Simulation summary

Task: estimate the r2SCAN, from the optical spectrum result for CsRbAu (Cmcm).
Answer: plasma energy of the free electrons 1.81 eV

Q: What does r²SCAN give for YScS3 (Pnma)?
A: The energy of formation is -2.3 eV per atom.

Task: estimate the r²SCAN result for LiSi2N3 (Cmc2_1).
Answer: quadrupole resonance frequency of ⁷Li 0.069 MHz and quadrupole coupling of ⁷Li 0.121 MHz

Q: What does r2SCAN+rVV10 give for RbKI2 (Fm-3m)?
A: The energy of formation is -1.7 eV per atom.